DFT results

DFT (PBEsol) gives Ni2Cu (C2/c) a calculated band gap of 0.00 eV.

PBEsol+DMFT predicts that a Pt-on-Pd substitution in MnFe2Pd2Ni7 (P-4m2) (1 of 8 replaced) has a largest lasting moment of a d shell in the paramagnet of 3.758 μB and a largest instantaneous moment of a d shell of 3.876 μB.